First-principles data

Pd5CdP in P4/mmm was studied in DFT-r2SCAN, where its 4d orbital population per Pd atom (occupied states) equals 9.3, its centroid of the occupied Pd 4d PDOS (E$_{F}$ = 0) equals -2.73 eV, its 4d orbital population per Cd atom (occupied states) equals 10, its centroid of the occupied Cd 4d PDOS (E$_{F}$ = 0) equals -8.52 eV, its 3p orbital population per P atom (occupied states) equals 3.4 and its centroid of the occupied P 3p PDOS (E$_{F}$ = 0) equals -5.20 eV. Zr6PtSn2 in P-62m was studied in DFT-r2SCAN, where its 4d orbital population per Zr atom (occupied states) equals 3.1, its centroid of the occupied Zr 4d PDOS (E$_{F}$ = 0) equals -1.54 eV, its 5d orbital population per Pt atom (occupied states) equals 8.7, its centroid of the occupied Pt 5d PDOS (E$_{F}$ = 0) equals -4.36 eV, its 5s orbital population per Sn atom (occupied states) equals 1.3 and its centroid of the occupied Sn 5s PDOS (E$_{F}$ = 0) equals -7.80 eV. Within DFT-r2SCAN, AlAu$_{5}$Zn$_{2}$ in Pbam is found to have a density of states at the Fermi level of 0.24 per eV per atom. BrEuO$_{3}$Te in Pnma was studied in DFT-r2SCAN, where its V$_{zz}$ at the Te nucleus equals -44.9 ×10²¹ V/m², its asymmetry parameter of the electric field gradient at Te equals 0.27, its V$_{zz}$ at the Br nucleus equals 8.78 ×10²¹ V/m², its asymmetry parameter of the electric field gradient at Br equals 0.26, its size of the Br NMR quadrupolar coupling C$_{Q}$ equals 65.5 MHz and its highest zero-field quadrupole resonance frequency of the Br nuclei equals 33.1 MHz. MnZn$_{2}$ in P6/mmm was studied in DFT-r2SCAN, where its bare intraband plasma frequency ħω_p equals 4.15 eV, its lowest-energy plasmon equals 13.86 eV, its plasmonic figure of merit −ε′/ε″ at 633 nm equals 0.06, its fraction of incident sunlight absorbed by an opaque specimen equals 40 %, its light transmittance τ$_{v}$ of a 10 nm layer equals 24 % and its average interband ε₂ between 800 and 2500 nm equals 39. Within r2SCAN+rVV10, Cl$_{6}$IrSc in C2 is found to have a cohesive energy per atom with spin-orbit coupling (SOC) of 3.97 eV per atom. C$_{16}$H$_{15}$N in P2$_{1}$ was studied in r2SCAN+rVV10, where its energy spacing of the two uppermost valence bands equals 0.00 eV. Within DFT-r2SCAN, Ca$_{2}$InPt$_{4}$Si$_{3}$ in P$\bar{4}$m2 is found to have a ρλ product along the least favorable axis of 48.1 ×10⁻¹⁶ Ω m².